## 3C-silicon carbide, Na_{C} defect, q = +3, Na displaced from the lattice site after relaxation
DFT-PBEsol results
remark: from a small supercell, whose images affect the defect strongly; rough, as a distortion around the defect is nearly unstable
smallest eigenvalue of the on-site force-constant matrix of Na: 3.6 eV/Å²
on-site force constant of Na along the intermediate principal axis: 9.8 eV/Å²
Na self-force constant along the stiffest principal axis: 10.1 eV/Å²

## α-Ga2O3 [R-3c], Na on Ga's site, charge -2
DFT-HSE06 results
smallest eigenvalue of the on-site force-constant matrix of Na: 7.0 eV/Å²
on-site force constant of Na along the intermediate principal axis: 10.9 eV/Å²
Na self-force constant along the stiffest principal axis: 10.9 eV/Å²

## diamond cubic Si [Fd-3m], interstitial Na, charge +1
DFT-HSE06 results
remark: its small supercell probably lowers the symmetry
isotropic on-site force constant of Na: 8.7 eV/Å²

## zinc-blende InP [F-43m], Na on In's site, charge -2
DFT-r2SCAN results
isotropic on-site force constant of Na: 4.4 eV/Å²

## BN [F-43m], interstitial Na, charge +1
DFT-HSE06 results
isotropic on-site force constant of Na: 46.3 eV/Å²

## zinc-blende gallium arsenide, Na_{i} defect, defect charge of +1
DFT-PBEsol results
isotropic on-site force constant of Na: 5.6 eV/Å²

## ZnInGaO4 (indium gallium zinc oxide) [R3m], Na_{In} defect, ordered model, q = -2
DFT-PBEsol results
remark: its small supercell probably lowers the symmetry
smallest eigenvalue of the on-site force-constant matrix of Na: 2.7 eV/Å²
on-site force constant of Na along the intermediate principal axis: 5.6 eV/Å²
Na self-force constant along the stiffest principal axis: 5.7 eV/Å²